Task: estimate the PBE result for a Cl dopant on a S site (site 2 of 2) in Pt2S2SeTe (space group P3m1) (1 in every 8 substituted) (remark: doubtful: it includes the strain energy of another functional's geometry).
Answer: substitution energy E_sub 0.34 eV

Task: estimate the r2SCAN result for CuPt-ordered InAs0.5Sb0.5 (space group R3m).
Answer: N(E) within ~0.4 eV of EF 0.050 states/eV per atom

Task: estimate the PBE+D3(BJ) result for LiOH (space group P4/nmm).
Answer: computed min. direct gap 4.363 eV

Q: What does MACE-MPA-0 (machine-learned potential) give for a Sr dopant on a Eu site in europium hexaboride (space group Pm-3m) (1 in every 4 substituted)?
A: The substitution energy E_sub is 0.22 eV.

Q: What does PW91 give for the (10-10) surface of Ti2CN (space group R-3m) (5.2 Å film)?
A: The N(E) within ~0.2 eV of EF is 0.631 states/eV per atom.

Task: estimate the PBE result for a P dopant on a C site (site 1 of 6) in C6Si5Ta (space group P3m1) (dopant: P, 4.17%) (remark: doubtful: the average over energy may be far from the value at the Fermi level itself, and can even change the other way).
Answer: N(E) within ~0.4 eV of EF 0.171 states/eV per atom

Q: What does HSE06@PBE give for the (10-10) surface plane of wurtzite aluminum nitride (space group P6_3mc) (film thickness 8.1 Å)?
A: The IP is 6.54 eV.
Experiment gives AlN (P63mc) an ionisation energy of 9.5 eV (air-exposed epitaxial film, unchanged after sputter and anneal, synchrotron ARUPS).

Task: estimate the LDA result for the neutral Zr self-interstitial in ClPZr (space group P3m1) (biaxial ε∥ = +0.8% on (0001), 27 atoms/cell) (remark: doubtful).
Answer: total magnetic moment per cell 0.000 μB

Q: What does r2SCAN+D3(BJ) give for a sheet of arsenic (space group Cmce) (thickness of 3 layers)?
A: The IP is 4.53 eV.

Q: What does RPBE give for O8ScTa2V (space group Imm2) (remark: doubtful: it includes the strain energy of another functional's geometry)?
A: The mixing enthalpy with respect to I41md VTaO4 and I41md ScTaO4 is 21.24 meV/atom.

Task: estimate the PBEsol result for neutral Co on the Al site (8-fold site) in Al4Co3Ru (space group P4/mmm) (32-site supercell).
Answer: N(E) within ~0.4 eV of EF 0.629 states/eV per atom, spin polarization around the Fermi energy -13.73 % and largest on-site spin moment 1.733 μB

Task: estimate the PBEsol result for a (11-20) film of bismuth (t ≈ 9 Å, outermost Bi atoms replaced with Ge).
Answer: computed bandgap 0.00 eV

Q: What does PET-OMAD-S+D3(BJ) (machine-learned potential) give for a sheet of ordered MoS0.5Se1.5 (space group Pmn2_1) (thickness of 2 layers)?
A: The cleavage energy is 0.90 J m⁻².

Q: What does PET-MAD-S 1.6 (machine-learned potential) give for the (11-20) surface plane of As2CaCd2 (space group P-3m1) (film thickness 6.7 Å)?
A: The specific surface energy is 0.78 J m⁻².

Q: What does PBEsol give for a (11-20) film of MgSiAs2 (about 10 Å thick (on the ordered crystal's own axes), with P for the outermost As)?
A: The computed min. direct gap is 0.455 eV.

Task: estimate the HSE06 result for Ga substituting for Cd in CaCdSSe (space group Pmm2) (25% Ga) (remark: doubtful).
Answer: total magnetic moment per cell 0.250 μB and largest on-site spin moment 0.068 μB

Task: estimate the PET-OMAD-S (machine-learned potential) result for ordered Ta0.6Nb0.4C (space group R-3m).
Answer: modulus of rigidity (Hill average) 147.1 GPa, E_Hill 377.6 GPa, C11 480.1 GPa, C12 176.3 GPa, C13 220.2 GPa and C33 429.1 GPa

Q: What does rev-vdW-DF2 give for a sheet of orthorhombic germanium selenide (thickness of 4 layers)?
A: The mean NN distance is 2.570 Å, the out-of-plane distance between the outermost atoms is 19.15 Å and the average interlayer distance d is 5.517 Å.

Q: What does PBE+D3(BJ) give for a sheet of arsenic triselenide (space group C2/m) (thickness of 2 layers)?
A: The IP is 5.18 eV.

Q: What does WC give for V substituting for Mo (site 2 of 2) in MoN (space group P63/mmc) (1 in 16) (remark: doubtful: it includes the strain energy of another functional's geometry)?
A: The substitution energy E_sub is -1.42 eV.

Task: estimate the AM05 result for a neutral H interstitial defect in Ge6Si7Sn (space group Cm) (42-atom supercell, referenced to the pure elements) (remark: doubtful: it includes the strain energy of another functional's geometry).
Answer: formation energy E_f 1.38 eV

Q: What does PBEsol give for the (110) surface plane of ordered Sn0.5Ge0.5 (space group F-43m) (H-capped slab of thickness 6.5 Å)?
A: The electron affinity (EA) is 3.67 eV.

Q: What does HSE06 give for the (110) surface of Pb4CdTe5 (space group I4/m) (21.2 Å film)?
A: The IP is 4.85 eV.

Q: What does PBE give for the (010) surface plane of Au2GeK2Se4 (space group Fddd) (film thickness 14.0 Å)?
A: The IP is 5.16 eV.

Task: estimate the PBE result for the (11-20) surface plane of ordered FeSe0.5Te0.5 (space group P-6m2) (film thickness 6.0 Å).
Answer: N(E) within ~0.2 eV of EF 0.863 states/eV per atom, spin polarization around the Fermi energy -19.27 % and largest on-site spin moment 2.414 μB

Task: estimate the PBEsol result for a neutral Ru vacancy in SRO (space group Cmcm) (30-site supercell).
Answer: mean outward NN displacement Δr around the defect 0.256 Å and largest host-atom relaxation distance 0.371 Å

Q: What does PBEsol give for a neutral Rb interstitial in Rb4GaVF12 (space group P-3m1) (36-atom cell, from the pure elements)?
A: The formation energy E_f is -2.42 eV.

Q: What does PET-OMat-S (machine-learned potential) give for the (001) surface plane of tetragonal scheelite bismuth vanadate (space group I4_1/a) (film thickness 5.8 Å)?
A: The specific surface energy is 0.29 J m⁻².

Q: What does PET-OMat-S (machine-learned potential) give for a Bi dopant on a Se site (next to 3 Ge) in GeSb2Se4 (space group R3m) (1 in every 16 substituted) (remark: doubtful: it includes the strain energy of another functional's geometry)?
A: The substitution energy E_sub is 1.12 eV.

Task: estimate the PBE result for the (11-20) surface of ZrNbN2 (space group P-6m2) (7.7 Å film).
Answer: specific surface energy 2.34 J m⁻²

Task: estimate the r2SCAN result for neutral Cu on the Se site in lanthanum copper oxyselenide (space group P4/nmm) (32-atom supercell, referenced to the pure elements).
Answer: formation energy E_f 3.89 eV

Task: estimate the MACE-MPA-0 (machine-learned potential) result for CoFeNi (space group C2/m) (remark: without LO-TO splitting).
Answer: highest Γ-point phonon frequency 256 cm^-1